Simulation summary

gas-phase ion-pair formation e⁻ + AlCl2(NHtBu) → AlCl2⁻ + NHtBu⁺ (rearranged) + e⁻ | CCSD(T)//ωB97X-D3(BJ) (remark: not checked against measurements) | thermochemical threshold Eth(0 K): 7.04 eV
hexagonal gallium(III) nitride, Sc_Ga–V_N complex, charge +2, spin 1/2, about Cs symmetry, nucleus: Ga with 3 N at 1.88 to 1.89 Å, 3.35 Å from the atom with the most spin | PBEsol on HSE06 geometries | CQ(⁶⁹Ga): 87.3 MHz | Voronoi spin population of the atom: 0.111 electrons
ordered Hf0.5Zr0.5O2 (space group Pc, No. 7), La_Hf–V_O complex, polar orthorhombic phase, Hf and Zr in alternate (001) planes, charge +1, on the O site with 2 Hf at 2.04 to 2.13 Å and 1 Zr at 2.17 Å | r2SCAN meta-GGA (remark: such values missed their lab check) | initial-state O 1s core-level binding-energy shift relative to the perfect crystal (single atom 3.0 Å from the defect center, lower value of the 2 inequivalent sites at that distance): -0.22 eV | initial-state O 1s core-level binding energy shift relative to the pristine crystal for an atom 3.0 Å from the defect center (higher value of 2 inequivalent site types at that distance): 0.26 eV | O 1s EB(defective) − EB(pristine) in the initial-state picture for an atom 3.1 Å from the defect centre: 0.62 eV | initial-state O 1s core-level binding-energy shift relative to the perfect crystal (single atom 3.3 Å from the defect center, lower value of the 2 inequivalent sites at that distance): -0.01 eV | initial-state O 1s core-level binding energy shift relative to the pristine crystal for an atom 3.3 Å from the defect center (higher value of 2 inequivalent site types at that distance): 0.27 eV | O 1s EB(defective) − EB(pristine) in the initial-state picture for an atom 3.4 Å from the defect centre: 0.14 eV
hydroxylated rutile SnO2(110), with 4.7 terminal OH and 4.7 bridging OH per nm², ordered monolayer of the silanetriol C8H20O3Si (O-H* + R-Si(OH)3 → O-Si(OH)2R* + H2O, R = octyl) | optB88-vdW on rev-vdW-DF2 geometries (remark: not checked against measurements; sensitive to the slab's thickness; the silanes aren't cross-linked; a small difference, which magnifies errors) | grafting energy per additional molecule between grafting densities of 3.11 and 4.66 nm⁻² (negative = favourable): -0.6 eV
bond-breaking step HCOOH* → COOH* + H* on bromine-precovered molybdenum (321), 6.3 Br nm⁻², 1.11 nm² cell | optB88-vdW//rev-vdW-DF2 (remark: the same calculation in rev-vdW-DF2 missed its lab check on clean surfaces' barriers; any barrier to entering the layer is left out) | Ea,app (from the gas-phase reactant): -0.45 eV
AlCl2 adsorbate on D0₂₃-type ZrAl3(110), Al termination | r2SCAN+rVV10//rev-vdW-DF2 (remark: the same calculation in rev-vdW-DF2 missed its lab check) | energy of formation from Al(s), HCl(g) and H2(g): -3.50 eV
hexagonal lanthanum(III) oxide (space group P-3m1, No. 164), O_i–O_i complex, charge -1, spin 1/2, about C1 symmetry, nucleus: La with 7 O at 2.34 to 2.75 Å, 4.83 Å from the atom with the most spin | DD-PBE0 on HSE06 geometries (remark: this charge is never the stable one; the isotropic part lacks core polarization) | isotropic part of the ¹³⁹La hyperfine tensor: 34.9 MHz | anisotropic ¹³⁹La hyperfine coupling constant b (A∥ = a + 2b): 6.48 MHz
amorphous In-Ga-Zn-O (In:Ga:Zn = 2:1:3), O atom (bonded to 1 In and 3 Zn; 3.90 Å from the defect) at an O vacancy holding one H (charge +1; as H on metal; the missing O was bonded to 1 In and 2 Zn; nearest metals Zn at 1.8 Å, In at 2.0 Å, Zn at 2.6 Å, Zn at 3.4 Å and Zn at 3.4 Å) | HSE06 on r2SCAN geometries (remark: such values missed their lab check; a learned potential made the glass) | C_Q(¹⁷O): -3.02 MHz